DFT results

Within a collision-limit estimate on ωB97M(2)//PBE0-D3(BJ), the gas-phase reaction ReF5 → ReF4 + F (remark: not checked against measurements) is found to have a log10 of an upper bound on the high-pressure rate constant in s⁻¹ at 200 °C of -25.7, a log10 of an upper bound on the high-pressure rate constant in s⁻¹ at 300 °C of -18.3 and a log10 of an upper bound on the high-pressure rate constant in s⁻¹ at 400 °C of -13.1.
the gas-phase reaction MoO2(NEt2)2 → MoO2(NEt2) + NEt2 was studied in a collision-limit estimate on ωB97M(2)//PBE0-D3(BJ) (remark: not checked against measurements), where its log10 of an upper bound on the high-pressure rate constant in s⁻¹ at 200 °C equals -15.9, its log10 of an upper bound on the high-pressure rate constant in s⁻¹ at 300 °C equals -9.5 and its log10 of an upper bound on the high-pressure rate constant in s⁻¹ at 400 °C equals -5.0.
Within a collision-limit estimate on PBE0-D3(BJ), the gas-phase reaction ZrEt(OMe)3 → ZrEt(OMe)2 + OMe (remark: not checked against measurements) is found to have a log10 of an upper bound on the high-pressure rate constant in s⁻¹ at 200 °C of -32.7, a log10 of an upper bound on the high-pressure rate constant in s⁻¹ at 300 °C of -23.7 and a log10 of an upper bound on the high-pressure rate constant in s⁻¹ at 400 °C of -17.3.
the gas-phase reaction GaEt2 → GaEt + Et was studied in a collision-limit estimate on ωB97M(2)//PBE0-D3(BJ) (remark: not checked against measurements), where its log10 of an upper bound on the high-pressure rate constant in s⁻¹ at 200 °C equals 5.3, its log10 of an upper bound on the high-pressure rate constant in s⁻¹ at 300 °C equals 7.8 and its log10 of an upper bound on the high-pressure rate constant in s⁻¹ at 400 °C equals 9.5.
Within a collision-limit estimate on PBE0-D3(BJ), the gas-phase reaction TeMe(OH) → TeMe + OH (remark: not checked against measurements; spin-orbit coupling is treated only roughly) is found to have a log10 of an upper bound on the high-pressure rate constant in s⁻¹ at 200 °C of -11.0, a log10 of an upper bound on the high-pressure rate constant in s⁻¹ at 300 °C of -6.1 and a log10 of an upper bound on the high-pressure rate constant in s⁻¹ at 400 °C of -2.7.
Within a collision-limit estimate on ωB97M(2)//PBE0-D3(BJ), the gas-phase reaction In(SiMe3)Cl2 → InCl2 + SiMe3 (remark: not checked against measurements) is found to have a log10 of an upper bound on the high-pressure rate constant in s⁻¹ at 200 °C of -12.7, a log10 of an upper bound on the high-pressure rate constant in s⁻¹ at 300 °C of -7.3 and a log10 of an upper bound on the high-pressure rate constant in s⁻¹ at 400 °C of -3.5.
the gas-phase reaction Se(tBu)2 → Se(tBu) + tBu was studied in a collision-limit estimate on PBE0-D3(BJ) (remark: not checked against measurements), where its log10 of an upper bound on the high-pressure rate constant in s⁻¹ at 200 °C equals -3.9, its log10 of an upper bound on the high-pressure rate constant in s⁻¹ at 300 °C equals 0.4 and its log10 of an upper bound on the high-pressure rate constant in s⁻¹ at 400 °C equals 3.3.
the gas-phase reaction W(OiPr)5 → W(OiPr)4 + OiPr was studied in a collision-limit estimate on ωB97M(2)//PBE0-D3(BJ) (remark: not checked against measurements), where its log10 of an upper bound on the high-pressure rate constant in s⁻¹ at 200 °C equals -16.8, its log10 of an upper bound on the high-pressure rate constant in s⁻¹ at 300 °C equals -10.4 and its log10 of an upper bound on the high-pressure rate constant in s⁻¹ at 400 °C equals -5.9.
Within a collision-limit estimate on ωB97M(2)//PBE0-D3(BJ), the gas-phase reaction Ir(allyl)(C2H4)2 → Ir(allyl)(C2H4) + C2H4 (remark: not checked against measurements) is found to have a log10 of an upper bound on the high-pressure rate constant in s⁻¹ at 200 °C of 0.6, a log10 of an upper bound on the high-pressure rate constant in s⁻¹ at 300 °C of 3.7 and a log10 of an upper bound on the high-pressure rate constant in s⁻¹ at 400 °C of 5.9.
Within a collision-limit estimate on ωB97M-V//PBE0-D3(BJ), the gas-phase reaction BCpMe2 → BMe2 + Cp (remark: not checked against measurements) is found to have a log10 of an upper bound on the high-pressure rate constant in s⁻¹ at 200 °C of -20.1, a log10 of an upper bound on the high-pressure rate constant in s⁻¹ at 300 °C of -13.1 and a log10 of an upper bound on the high-pressure rate constant in s⁻¹ at 400 °C of -8.2.
Within a collision-limit estimate on PBE0-D3(BJ), the gas-phase reaction SiCl3Br → SiCl3 + Br (remark: not checked against measurements) is found to have a log10 of an upper bound on the high-pressure rate constant in s⁻¹ at 200 °C of -23.9, a log10 of an upper bound on the high-pressure rate constant in s⁻¹ at 300 °C of -16.8 and a log10 of an upper bound on the high-pressure rate constant in s⁻¹ at 400 °C of -11.8.
Within a collision-limit estimate on ωB97M(2)//PBE0-D3(BJ), the gas-phase reaction [AlMe2(SMe)]2 → 2 AlMe2(SMe) (remark: not checked against measurements) is found to have a log10 of an upper bound on the high-pressure rate constant in s⁻¹ at 200 °C of 2.2, a log10 of an upper bound on the high-pressure rate constant in s⁻¹ at 300 °C of 5.5 and a log10 of an upper bound on the high-pressure rate constant in s⁻¹ at 400 °C of 7.7.
Within a collision-limit estimate on ωB97M-V//PBE0-D3(BJ), the gas-phase reaction MoO2(iPr-amd)2 → MoO2(iPr-amd) + iPr-amd (iPr-amd: N,N'-diisopropylacetamidinato) (remark: not checked against measurements) is found to have a log10 of an upper bound on the high-pressure rate constant in s⁻¹ at 200 °C of -7.8, a log10 of an upper bound on the high-pressure rate constant in s⁻¹ at 300 °C of -2.5 and a log10 of an upper bound on the high-pressure rate constant in s⁻¹ at 400 °C of 1.2.
Within a collision-limit estimate on PBE0-D3(BJ), the gas-phase reaction MgCp(NHtBu) → MgCp + NHtBu (remark: not checked against measurements) is found to have a log10 of an upper bound on the high-pressure rate constant in s⁻¹ at 200 °C of -14.9, a log10 of an upper bound on the high-pressure rate constant in s⁻¹ at 300 °C of -9.0 and a log10 of an upper bound on the high-pressure rate constant in s⁻¹ at 400 °C of -4.9.
the gas-phase reaction Co(mmp)2 → Co(mmp) + mmp (mmp: 1-methoxy-2-methyl-2-propoxo) was studied in a collision-limit estimate on ωB97M-V//PBE0-D3(BJ) (remark: not checked against measurements; a ground state's spin is unsure; spin-contaminated), where its log10 of an upper bound on the high-pressure rate constant in s⁻¹ at 200 °C equals -28.6, its log10 of an upper bound on the high-pressure rate constant in s⁻¹ at 300 °C equals -20.0 and its log10 of an upper bound on the high-pressure rate constant in s⁻¹ at 400 °C equals -13.8.
the gas-phase reaction PbCl2 → PbCl + Cl was studied in a collision-limit estimate on ωB97M-V//PBE0-D3(BJ) (remark: not checked against measurements; spin-orbit coupling is treated only roughly), where its log10 of an upper bound on the high-pressure rate constant in s⁻¹ at 200 °C equals -20.0, its log10 of an upper bound on the high-pressure rate constant in s⁻¹ at 300 °C equals -13.8 and its log10 of an upper bound on the high-pressure rate constant in s⁻¹ at 400 °C equals -9.4.
Within a collision-limit estimate on PBE0-D3(BJ), the gas-phase reaction BCl2(O2CH) → BCl2 + O2CH (remark: not checked against measurements) is found to have a log10 of an upper bound on the high-pressure rate constant in s⁻¹ at 200 °C of -38.0, a log10 of an upper bound on the high-pressure rate constant in s⁻¹ at 300 °C of -28.1 and a log10 of an upper bound on the high-pressure rate constant in s⁻¹ at 400 °C of -21.1.
Within a collision-limit estimate on r2SCAN-D4//PBE0-D3(BJ), the gas-phase reaction Ru(CO)4(OH2) → Ru(CO)3(OH2) + CO (remark: not checked against measurements) is found to have a log10 of an upper bound on the high-pressure rate constant in s⁻¹ at 200 °C of 4.5, a log10 of an upper bound on the high-pressure rate constant in s⁻¹ at 300 °C of 6.8 and a log10 of an upper bound on the high-pressure rate constant in s⁻¹ at 400 °C of 8.4.
Within a collision-limit estimate on PBE0-D3(BJ), the gas-phase reaction Ru(Me-amd)2 → Ru(Me-amd) + Me-amd (Me-amd: N,N'-dimethylacetamidinato) (remark: not checked against measurements; a ground state's spin is unsure) is found to have a log10 of an upper bound on the high-pressure rate constant in s⁻¹ at 200 °C of -26.8, a log10 of an upper bound on the high-pressure rate constant in s⁻¹ at 300 °C of -18.5 and a log10 of an upper bound on the high-pressure rate constant in s⁻¹ at 400 °C of -12.7.
Within a collision-limit estimate on CCSD(T)//PBE0-D3(BJ), the gas-phase reaction In(dmae) → In + dmae (dmae: 2-dimethylaminoethoxo) (remark: not checked against measurements; spin-orbit coupling is treated only roughly) is found to have a log10 of an upper bound on the high-pressure rate constant in s⁻¹ at 200 °C of -25.4, a log10 of an upper bound on the high-pressure rate constant in s⁻¹ at 300 °C of -18.0 and a log10 of an upper bound on the high-pressure rate constant in s⁻¹ at 400 °C of -12.8.
the gas-phase reaction TiCp2Me2 → TiCpMe2 + Cp was studied in a collision-limit estimate on CCSD(T)//PBE0-D3(BJ) (remark: not checked against measurements), where its log10 of an upper bound on the high-pressure rate constant in s⁻¹ at 200 °C equals -15.4, its log10 of an upper bound on the high-pressure rate constant in s⁻¹ at 300 °C equals -8.9 and its log10 of an upper bound on the high-pressure rate constant in s⁻¹ at 400 °C equals -4.3.
Within a collision-limit estimate on r2SCAN-D4//PBE0-D3(BJ), the gas-phase reaction Sn(iPr-fmd)2 → Sn(iPr-fmd) + iPr-fmd (iPr-fmd: N,N'-diisopropylformamidinato) (remark: not checked against measurements) is found to have a log10 of an upper bound on the high-pressure rate constant in s⁻¹ at 200 °C of -10.2, a log10 of an upper bound on the high-pressure rate constant in s⁻¹ at 300 °C of -4.7 and a log10 of an upper bound on the high-pressure rate constant in s⁻¹ at 400 °C of -0.8.
the gas-phase reaction BMe(OH)2 → B(OH)2 + Me was studied in a collision-limit estimate on ωB97M(2)//PBE0-D3(BJ) (remark: not checked against measurements), where its log10 of an upper bound on the high-pressure rate constant in s⁻¹ at 200 °C equals -31.1, its log10 of an upper bound on the high-pressure rate constant in s⁻¹ at 300 °C equals -22.5 and its log10 of an upper bound on the high-pressure rate constant in s⁻¹ at 400 °C equals -16.5.
Within a collision-limit estimate on PBE0-D3(BJ), the gas-phase reaction Ga(OEt)3 → Ga(OEt)2 + OEt (remark: not checked against measurements) is found to have a log10 of an upper bound on the high-pressure rate constant in s⁻¹ at 200 °C of -17.2, a log10 of an upper bound on the high-pressure rate constant in s⁻¹ at 300 °C of -10.5 and a log10 of an upper bound on the high-pressure rate constant in s⁻¹ at 400 °C of -5.9.
the gas-phase reaction ZnMePh → ZnMe + Ph was studied in a collision-limit estimate on ωB97M(2)//PBE0-D3(BJ) (remark: not checked against measurements), where its log10 of an upper bound on the high-pressure rate constant in s⁻¹ at 200 °C equals -20.6, its log10 of an upper bound on the high-pressure rate constant in s⁻¹ at 300 °C equals -13.7 and its log10 of an upper bound on the high-pressure rate constant in s⁻¹ at 400 °C equals -8.9.
Within a collision-limit estimate on CCSD(T)//PBE0-D3(BJ), the gas-phase reaction SiCl2(OiPr)2 → SiCl(OiPr)2 + Cl (remark: not checked against measurements) is found to have a log10 of an upper bound on the high-pressure rate constant in s⁻¹ at 200 °C of -35.2, a log10 of an upper bound on the high-pressure rate constant in s⁻¹ at 300 °C of -25.9 and a log10 of an upper bound on the high-pressure rate constant in s⁻¹ at 400 °C of -19.4.
the gas-phase reaction SnMe3I → SnMe2I + Me was studied in a collision-limit estimate on r2SCAN-D4//PBE0-D3(BJ) (remark: not checked against measurements), where its log10 of an upper bound on the high-pressure rate constant in s⁻¹ at 200 °C equals -9.5, its log10 of an upper bound on the high-pressure rate constant in s⁻¹ at 300 °C equals -4.6 and its log10 of an upper bound on the high-pressure rate constant in s⁻¹ at 400 °C equals -1.1.
Within a collision-limit estimate on r2SCAN-D4//PBE0-D3(BJ), the gas-phase reaction LaCp3(PH3) → LaCp3 + PH3 (remark: not checked against measurements) is found to have a log10 of an upper bound on the high-pressure rate constant in s⁻¹ at 200 °C of 11.9 and a log10 of an upper bound on the high-pressure rate constant in s⁻¹ at 300 °C of 12.8.
the gas-phase reaction RuF4 → RuF3 + F was studied in a collision-limit estimate on CCSD(T)//PBE0-D3(BJ) (remark: not checked against measurements), where its log10 of an upper bound on the high-pressure rate constant in s⁻¹ at 200 °C equals -20.0, its log10 of an upper bound on the high-pressure rate constant in s⁻¹ at 300 °C equals -13.4 and its log10 of an upper bound on the high-pressure rate constant in s⁻¹ at 400 °C equals -8.9.
the gas-phase reaction HfEt(NMe2)3 → Hf(NMe2)3 + Et was studied in a collision-limit estimate on CCSD(T)//PBE0-D3(BJ) (remark: not checked against measurements), where its log10 of an upper bound on the high-pressure rate constant in s⁻¹ at 200 °C equals -14.6, its log10 of an upper bound on the high-pressure rate constant in s⁻¹ at 300 °C equals -8.7 and its log10 of an upper bound on the high-pressure rate constant in s⁻¹ at 400 °C equals -4.5.
Within a collision-limit estimate on r2SCAN-D4//PBE0-D3(BJ), the gas-phase reaction TiCp2(NMe2)2 → TiCp2(NMe2) + NMe2 (remark: not checked against measurements) is found to have a log10 of an upper bound on the high-pressure rate constant in s⁻¹ at 200 °C of 0.6, a log10 of an upper bound on the high-pressure rate constant in s⁻¹ at 300 °C of 4.0 and a log10 of an upper bound on the high-pressure rate constant in s⁻¹ at 400 °C of 6.3.
Within a collision-limit estimate on PBE0-D3(BJ), the gas-phase reaction HfEtCl3 → HfCl3 + Et (remark: not checked against measurements) is found to have a log10 of an upper bound on the high-pressure rate constant in s⁻¹ at 200 °C of -13.4, a log10 of an upper bound on the high-pressure rate constant in s⁻¹ at 300 °C of -7.8 and a log10 of an upper bound on the high-pressure rate constant in s⁻¹ at 400 °C of -3.8.